Simulation summary

Formula & System & Functional & Remark & Result \\
\hline
α-cristobalite SiO$_2$(101) with 4.9 NH$_2$ per nm² & etch step (*O)3SiF + HF(g) + H2O(g) → (*O)2SiF2 + *OH + H2O(g) (HF breaking the Si-O back bond, with H2O as the proton's relay), simulation cell of 1.63 nm² & transition-state theory on HSE06-D3(BJ)//r2SCAN+rVV10 & r2SCAN+rVV10 missed its lab check on barriers; a proton is already shared or passed in the adsorbed state; other bonds change too; the surface is metastable, as it has a lower form & log₁₀[k(25 °C)/s⁻¹] for reaction from the adsorbed complex -12.1; log₁₀[k(250 °C)/s⁻¹] for reaction from the adsorbed complex -1.6; log₁₀[k(600 °C)/s⁻¹] for reaction from the adsorbed complex 4.0 \\
hydroxylated α-Al$_2$O$_3$ (0001) with a bridging OH density of 15.3 nm⁻² & reaction O-H* + Al(OMe)3 → O-Al(OMe)2* + MeOH (first ligand exchange), in-plane supercell area of 1.37 nm² & transition-state theory on RPBE//r2SCAN+rVV10 & r2SCAN+rVV10 missed its lab check on barriers; the products lie above the transition state & log10(k$_f$/s⁻¹) at 100 °C starting from the adsorbed pre-reaction complex 10.3; log10(k$_f$/s⁻¹) at 200 °C starting from the adsorbed pre-reaction complex 10.9; log10(k$_f$/s⁻¹) at 300 °C starting from the adsorbed pre-reaction complex 11.2; log10(k$_f$/s⁻¹) at 400 °C starting from the adsorbed pre-reaction complex 11.5 \\